| Compound | Symmetry | System | Theory | Remark | Result |
|---|---|---|---|---|---|
| cubic NbRhSi | F-43m, #216 | - | r²SCAN | - | hole effective mass (harmonic mean over directions) 0.410 m_0 |
| monoclinic BiLaNa$_2$S$_4$ | P2/m, #10 | - | OFR2 | - | hole effective mass (harmonic mean over directions) 0.571 m_0 |
| tetragonal NaP$_2$RbZn$_2$ | P4mm, #99 | - | optB88-vdW | - | hole effective mass (harmonic mean over directions) 0.494 m_0 |
| orthorhombic Al$_4$P$_3$ScSe$_3$ | Pmm2, #25 | - | r²SCAN | - | hole effective mass (harmonic mean over directions) 0.874 m_0 |
| rhombohedral CaO$_6$Sc$_2$Zr | R-3, #148 | - | BLYP | doubtful | hole effective mass (harmonic mean over directions) 1.242 m_0 |
| Au2ZnSiSe2S2 | C2 | - | optPBE-vdW | - | hole effective mass (harmonic mean over directions) 0.821 m_0 |
| BeCdGeO4 | I-4 | - | r²SCAN | - | hole effective mass (harmonic mean over directions) 1.920 m_0 |
| cubic CLiLu | F-43m, #216 | - | r²SCAN | - | hole effective mass (harmonic mean over directions) 0.844 m_0 |
| orthorhombic Al$_6$FeHfOs$_2$Ti$_2$ | Imm2, #44 | - | TASK | doubtful | hole effective mass (harmonic mean over directions) 0.600 m_0 |
| trigonal Ge$_4$SeSn$_2$Te$_5$ | P3m1, #156 | - | TASK | - | hole effective mass (harmonic mean over directions) 0.120 m_0 |
| orthorhombic AlAs$_3$GaIn | C222$_1$, #20 | - | PBEsol | - | hole effective mass (harmonic mean over directions) 0.104 m_0; shear modulus (VRH average) 35.54 GPa; isotropic Young's modulus in the Voigt–Reuss–Hill (VRH) scheme 90.21 GPa; Poisson's ratio ν$_H$ in the Hill approximation 0.269; hardness (Vickers, empirical estimate) 5.366 GPa |
| monoclinic Ca$_4$Cl$_3$I$_5$ | Cm, #8 | - | r2SCAN+D3(BJ) | - | hole effective mass (harmonic mean over directions) 0.952 m_0; highest Γ-point phonon frequency of the simulation cell 252.6 cm^-1; alloy formation enthalpy from the R-3m parent compounds CaI$_2$ and CaCl$_2$ 16.20 meV atom⁻¹ |
| CsRbZn2As2 | P-3m1 | - | PBEsol | - | hole effective mass (harmonic mean over directions) 0.072 m_0; shear modulus (VRH average) 23.10 GPa; isotropic Young's modulus in the Voigt–Reuss–Hill (VRH) scheme 56.54 GPa; C11 91.63 GPa; C12 27.56 GPa |
| orthorhombic AsMgPSi | I2$_1$2$_1$2$_1$, #24 | - | r²SCAN | - | hole effective mass (harmonic mean over directions) 0.318 m_0 |
| orthorhombic Al$_5$As$_4$Sb | Imm2, #44 | - | LDA | - | hole effective mass (harmonic mean over directions) 0.336 m_0 |
| hexagonal AsBrSe | P6$_3$mc, #186 | - | PBEsol+D3(BJ) | - | hole effective mass (harmonic mean over directions) 0.554 m_0 |
| Mg3ZnSe4 | R-3m | - | TASK | - | hole effective mass (harmonic mean over directions) 0.636 m_0 |
| monoclinic BiO$_6$Sr$_2$Y | C2/m, #12 | - | HSE06 | doubtful | hole effective mass (harmonic mean over directions) 1.553 m_0 |
| monoclinic Cu$_2$STe$_3$Y$_2$ | Cm, #8 | - | HSE06 | - | hole effective mass (harmonic mean over directions) 0.268 m_0; alloy formation enthalpy from the P3m1 parent compounds YCuS$_2$ and YCuTe$_2$ 50.97 meV atom⁻¹ |
| rhombohedral Al$_2$In$_3$P$_4$Sb | R3m, #160 | - | WC | - | hole effective mass (harmonic mean over directions) 0.213 m_0 |
| CaMg7O8 | P3m1 | - | PBEsol | - | hole effective mass (harmonic mean over directions) 1.144 m_0; shear modulus (VRH average) 31.45 GPa; isotropic Young's modulus in the Voigt–Reuss–Hill (VRH) scheme 85.13 GPa; C11 174.2 GPa; C12 101.1 GPa |
| orthorhombic K$_2$Li$_2$SnTe$_4$ | Fmm2, #42 | - | mTASK | - | hole effective mass (harmonic mean over directions) 0.836 m_0 |
| GaBNP | P3m1 | -3.6% biaxial strain in the (0001) plane | WC | - | hole effective mass (harmonic mean over directions) 0.399 m_0 |
| triclinic Ag$_4$S$_3$SeSn$_2$Te$_2$ | P1, #1 | - | r²SCAN | - | hole effective mass (harmonic mean over directions) 0.210 m_0; highest Γ-point phonon frequency of the simulation cell 345.6 cm^-1; alloy formation enthalpy from the Cmc21 parent compounds Ag$_2$SnSe$_2$Te and Ag$_2$SnS$_2$Te -0.118 meV atom⁻¹ |